DFT results

NbRuBa2O6 (space group P4/mmm, No. 123) (P4/mmm order with 67% unlike pairs) was studied in DFT (PBEsol), where its max. atomic spin moment m_s equals 0.347 μB. Within DFT (r2SCAN), Cr5InS8 (space group C2/m, No. 12) is found to have a max. atomic spin moment m_s of 3.026 μB. Within DFT (r2SCAN), K2BaMnV2O8 (space group P-3m1) (-2% biaxial strain in the (11-20) plane) is found to have a max. atomic spin moment m_s of 4.434 μB, a total energy per atom referenced to zero strain of 6.263 meV per atom and a direction-averaged in-plane stress σ_ip (positive for tension) of -3.298 GPa. Within DFT (LDA), murdochite-type MnMg6O8 (+1% uniaxial strain along [001]) is found to have a max. atomic spin moment m_s of 2.657 μB. C7H7Cl2CuN7 (space group P-1, No. 2) was studied in PBEsol+SOC, where its max. atomic spin moment m_s equals 0.508 μB and its largest absolute orbital contribution to an atom's magnetic moment equals 0.069 μB. KNiAu3C6N6 (space group P312) was studied in DFT (LDA), where its max. atomic spin moment m_s equals 1.562 μB. Tm2O2S (space group P-3m1) was studied in SCAN+rVV10, where its max. atomic spin moment m_s equals 1.962 μB. Ba2UMnS6 (space group Fm-3m) (+1% uniaxial strain along [110]) was studied in TASK, where its max. atomic spin moment m_s equals 4.199 μB. MnGeF4 (space group C2/c, No. 15) was studied in DFT (r2SCAN), where its max. atomic spin moment m_s equals 4.600 μB. GaCr (space group Fd-3m, No. 227) (on the lattice of CrAl) was studied in mBEEF, where its max. atomic spin moment m_s equals 3.342 μB. Within hybrid DFT (HSE06), SmRbO2 (space group R-3m, No. 166) (-1.5% uniaxial strain along [0001]) is found to have a max. atomic spin moment m_s of 5.003 μB. Within HSE06+D3(BJ), CuSn3O4 (space group I4mm) (remark: not the ground state) is found to have a max. atomic spin moment m_s of 0.723 μB.